Calculated properties

HSEsol run on La2PtAl3 [R-3m] finished: computed band gap = 0.00 eV
r²SCAN run on Hf2Ir6C [Fm-3m, cubic] finished: crystallographic density Dx = 19.49 g/cc, nearest-neighbor distance averaged over all atoms = 2.226 angstrom, cell length a = 8.035 angstrom, mean first-shell distance at the Ir site = 2.051 angstrom
PET-OMAD-S (machine-learned potential) run on Sc3AlIr4 [Im-3m, cubic] finished: GH = 84.11 GPa, isotropic Young's modulus in the Voigt–Reuss–Hill (VRH) scheme = 218.7 GPa, frequency of the highest optical mode at Γ in the computed cell = 309.5 cm-1, energy relative to the composition-weighted average of ScIr and AlIr in their Pm-3m forms = 7.028 meV/atom, Poisson's ratio from the Hill-averaged bulk and shear moduli = 0.300, longitudinal sound speed in the polycrystalline material = 4.851 km/s
optB88-vdW run on Ti3S2Se4 [P-3m1, trigonal] finished: mean density of states in a window of roughly ±0.2 eV centred on EF = 0.258 states/eV per atom
PET-OMat-S (machine-learned potential) run on wurtzite zinc telluride [P63mc, hexagonal], -0.75% uniaxial strain along [11-20] finished: mean κ_lat (T = 300 K) = 14.03 W m⁻¹ K⁻¹, 300 K lattice thermal conductivity (LTC) transverse to the c axis = 13.86 W m⁻¹ K⁻¹, lattice contribution to the c-axis thermal conductivity at 300 K = 14.37 W m⁻¹ K⁻¹, average κL at 300 K (isotopically pure) = 14.47 W m⁻¹ K⁻¹ [observed: unstrained ZnTe (F-43m): thermal conductivity = 0.18 W/(cm K), or 18 W/(m K) (300 K, lattice part); unstrained ZnTe (cubic, F-43m): thermal conductivity = 0.18 W/(cm K) (300 K)]
EAM (force field) run on MoCu2 [P6/mmm, hexagonal] finished: bulk modulus K = 111 GPa
GGA-PBEsol run on LaAl2In3Te6 [Cm, monoclinic] finished: shear sound speed (polycrystalline) = 1.594 km/s, Debye characteristic temperature from elastic data = 171.4 K
PET-MAD-S 1.6 (machine-learned potential) run on CaRhCu4 [F-43m, cubic] finished: formation energy = -0.11 eV atom⁻¹